Calculated properties

InAlS3 (Cmc21) / DFT-LDA / effective mass of electrons: 0.28 m_e
tetragonal ordered Ba₀.₅Sr₀.₅Se₀.₇₅Te₀.₂₅ (I4/mmm) / TASK / effective mass of electrons: 0.40 m_e
monoclinic BaSrNH (Cm) / DFT (PBEsol) (remark: doubtful) / effective mass of electrons: 0.37 m_e
tetragonal Ga₂GeS (I-42d) / HSE06 hybrid DFT / effective mass of electrons: 0.09 m_e
Ca3SnPb2Hg3O6Cl6 (Cm) / HLE16 / effective mass of electrons: 1.09 m_e
monoclinic Ba₂SrSTeSe (Pm) / GLLB-SC (remark: doubtful) / effective mass of electrons: 0.43 m_e
orthorhombic Cs₂AuP (Cmcm) / TASK / effective mass of electrons: 0.43 m_e
orthorhombic BiInS₃ (Pnma) / HISS / effective mass of electrons: 0.41 m_e
cubic Cs₂PoAt₆ (Fm-3m) / TASK / effective mass of electrons: 0.29 m_e
orthorhombic Na₃BaSr₂AsSb₂ (Amm2) / mBJ / effective mass of electrons: 0.42 m_e
monoclinic ordered In₀.₇₅Ga₀.₂₅Te₀.₂₅Se₀.₅S₀.₂₅ (Pm) / HSE06+D3(BJ) / effective mass of electrons: 0.16 m_e
tetragonal CsSrTeF (P4/nmm) / r2SCAN meta-GGA / effective mass of electrons: 1.02 m_e
orthorhombic MgGa₂SnN₄ (Pmm2) / r2SCAN meta-GGA / effective mass of electrons: 0.15 m_e
zircon-type scandium arsenate (I4₁/amd) / rSCAN / effective mass of electrons: 0.56 m_e
RbInSeS (P2/m) / DFT (PBEsol) / effective mass of electrons: 0.16 m_e
hexagonal lead(II) oxide (P6₃mc) / r2SCAN meta-GGA / effective mass of electrons: 0.54 m_e